Calculated properties

Within PBEsol on HSE06 geometries, Ge on Al's site next to Ti on Al's site in wurtzite AlN [P63mc] (charge +1, spin 1/2, about Cs symmetry, nucleus: Ti with 4 N at 1.95 to 2.11 Å, part of the defect and with the most spin) (remark: transition-metal guests' couplings missed their lab check; the orbital term is left out, and may be large) is found to have an A$_{dip}$(⁴⁷Ti) (A∥ = A$_{iso}$ + 2A_dip) of 13.4 MHz.